DFT results

| Formula | System | Method | Remark | Ionisation energy [eV] |
|---|---|---|---|---|
| WMo<sub>2</sub>S<sub>6</sub> | nanosheet | PBE | - | 5.9 |
| PtSe2 | sheet, on the lattice of PtS2 | LDA | - | 5.3 |
| lead dichloride | nanosheet | LDA | - | 7.3 |
| SnBiSbS<sub>4</sub> | nanosheet | LDA | doubtful | 6.0 |